methylated amorphous SiO2 (a model of SiOCH), with 2.8 Si-CH3 and 1.4 OH per nm², reaction O-H* + SiMe2Cl2 → O-SiMe2Cl* + HCl (SiMe2Cl2 = dichlorodimethylsilane), 1.45 nm² cell, gas at 10 Pa / transition-state theory on rev-vdW-DF2//r2SCAN+rVV10 (remark: not checked against measurements; one patch of a glass that a learned potential made; the slab may have a lower form) / Arrhenius activation energy of desorption of the gaseous product (250 °C) 0.20 eV / log10 of the rate constant of desorption of the gaseous product in s⁻¹ (250 °C) 12.7
β-Si3N4(0001) slab carrying 6.0 OH and 6.0 NH surface groups per nm², reaction O-H* + Hf(OiPr)4 → O-Hf(OiPr)3* + iPrOH (Hf(OiPr)4 = tetraisopropoxohafnium), 1.50 nm² cell, gas at 10 Pa / transition-state theory on rev-vdW-DF2//r2SCAN+rVV10 (remark: not checked against measurements; the slab has a lower form) / Arrhenius activation energy of desorption of the gaseous product (250 °C) 0.66 eV / log10 of the rate constant of desorption of the gaseous product in s⁻¹ (250 °C) 12.3
hydroxylated monoclinic HfO2(-111), with 2.3 terminal OH and 2.3 bridging OH per nm², reaction O-H* + HfCl4 → O-HfCl3* + HCl, 1.31 nm² cell, gas at 10 Pa / transition-state theory on HSE06-D3(BJ)//r2SCAN+rVV10 (remark: not checked against measurements; with estimated vibrations) / Arrhenius activation energy of desorption of the gaseous product (250 °C) 0.61 eV / log10 of the rate constant of desorption of the gaseous product in s⁻¹ (250 °C) 10.6
hydroxylated ZrO2(-111) in the monoclinic phase, with 4.5 bridging OH/nm², reaction O-H* + MoO2Cl2 → O-MoO2Cl* + HCl, 1.33 nm² cell, gas at 10 Pa / transition-state theory on rev-vdW-DF2//r2SCAN+rVV10 (remark: not checked against measurements) / Arrhenius activation energy of desorption of the gaseous product (250 °C) 0.54 eV / log10 of the rate constant of desorption of the gaseous product in s⁻¹ (250 °C) 10.2
Si0.5Ge0.5(100), with OH on each dimer's Si and H on its Ge, on alternate sides of the row, reaction OH* + BuSH → SBu* + H2O (BuSH = butanethiol), 1.22 nm² cell, gas at 10 Pa / transition-state theory on ωB97M-V//r2SCAN+rVV10 (remark: not checked against measurements; one random arrangement of the alloy; with estimated vibrations) / Arrhenius activation energy of desorption of the gaseous product (250 °C) 0.45 eV / log10 of the rate constant of desorption of the gaseous product in s⁻¹ (250 °C) 12.2
OH-terminated amorphous TiO2 (4.1 OH nm⁻²), reaction OH* + EtOH → OEt* + H2O (EtOH = ethanol), 1.46 nm² cell, gas at 10 Pa / transition-state theory on r2SCAN+rVV10 (remark: not checked against measurements; one patch of a glass that a learned potential made) / Arrhenius activation energy of desorption of the gaseous product (250 °C) 0.66 eV / log10 of the prefactor of desorption of the gaseous product in s⁻¹ (250 °C) 16.0 / log10 of the rate constant of desorption of the gaseous product in s⁻¹ (250 °C) 9.7
disordered RuO2 layer on Ru(0001), with 3.8 OH per nm² (a model of ruthenium's native oxide), reaction O-H* + SiMe3(NMe2) → O-SiMe3* + HNMe2 (SiMe3(NMe2) = (dimethylamino)trimethylsilane), 1.57 nm² cell, gas at 10 Pa / transition-state theory on r2SCAN+rVV10 (remark: not checked against measurements; one patch of a glass that a learned potential made; other bonds change too; with estimated vibrations) / Arrhenius activation energy of desorption of the gaseous product (250 °C) 1.43 eV / log10 of the prefactor of desorption of the gaseous product in s⁻¹ (250 °C) 18.4 / log10 of the rate constant of desorption of the gaseous product in s⁻¹ (250 °C) 4.6
OH-terminated amorphous Ta2O5 (4.7 OH nm⁻²), reaction O-H* + Hf(NMe2)4 → O-Hf(NMe2)3* + HNMe2 (Hf(NMe2)4 = tetrakis(dimethylamido)hafnium) at a full inhibitor layer of butanethiol (bound by BuSH + OH* → C4H9S* + H2O; 3.1 per nm²), less one molecule per cell,, 1.27 nm² cell, gas at 10 Pa / transition-state theory on HSE06-D3(BJ)//r2SCAN+rVV10 (remark: not checked against measurements; an upper limit; one patch of a glass that a learned potential made; other bonds change too; the slab has a lower form; with estimated vibrations) / Arrhenius activation energy of desorption of the gaseous product (250 °C) 1.46 eV / log10 of the rate constant of desorption of the gaseous product in s⁻¹ (250 °C) 4.2
amorphous Al2O3 with 7.2 OH per nm², reaction [C6H5S]* + MoO2Cl2 → Cl* + [C6H5S]MoO2Cl at a full inhibitor layer of benzenethiol (bound by PhSH + OH* → C6H5S* + H2O; 2.7 per nm²), 1.11 nm² cell, gas at 10 Pa / transition-state theory on r2SCAN+rVV10 (remark: not checked against measurements; one patch of a glass that a learned potential made; the slab has a lower form; with estimated vibrations) / Arrhenius activation energy of desorption of the gaseous product (400 °C) 1.07 eV / log10 of the prefactor of desorption of the gaseous product in s⁻¹ (400 °C) 18.3 / log10 of the rate constant of desorption of the gaseous product in s⁻¹ (400 °C) 10.3
amorphous MoO3 with 4.1 OH per nm² (a model of molybdenum's native oxide), reaction C3H9OSi* + H2 → C3H10OSi + H* at a full inhibitor layer of (dimethylamino)trimethylsilane (bound by SiMe3(NMe2) + H* → SiC3H9* + C2H7N; 2.7 per nm²), 1.46 nm² cell, gas at 10 Pa / transition-state theory on HSE06-D3(BJ)//r2SCAN+rVV10 (remark: r2SCAN+rVV10 missed its lab check on layers' densities and losses; one patch of a glass that a learned potential made) / Arrhenius activation energy of desorption of the gaseous product (250 °C) 0.60 eV / log10 of the rate constant of desorption of the gaseous product in s⁻¹ (250 °C) 11.7
Cu2O(100) model of the Cu native oxide, with 5.6 bridging OH sites per nm², reaction O-H* + Hf(NMe2)4 → O-Hf(NMe2)3* + HNMe2 (Hf(NMe2)4 = tetrakis(dimethylamido)hafnium) at a full inhibitor layer of bis(dimethylamino)dimethylsilane (bound by SiMe2(NMe2)2 + H* → SiC4H12N* + C2H7N; 1.4 per nm²), 1.43 nm² cell, gas at 10 Pa / transition-state theory on r2SCAN+rVV10 (remark: not checked against measurements; with estimated vibrations) / Arrhenius activation energy of desorption of the gaseous product (250 °C) 0.53 eV / log10 of the prefactor of desorption of the gaseous product in s⁻¹ (250 °C) 16.8 / log10 of the rate constant of desorption of the gaseous product in s⁻¹ (250 °C) 11.8
Co native oxide surface model: wurtzite CoO(0001), 5.7 OH/nm², all bridging, reaction OH* + Hacac → acac* + H2O (Hacac = acetylacetone (enol)), 1.40 nm² cell, gas at 10 Pa / transition-state theory on r2SCAN+rVV10 (remark: not checked against measurements) / Arrhenius activation energy of desorption of the gaseous product (250 °C) 0.85 eV / log10 of the prefactor of desorption of the gaseous product in s⁻¹ (250 °C) 16.1 / log10 of the rate constant of desorption of the gaseous product in s⁻¹ (250 °C) 7.8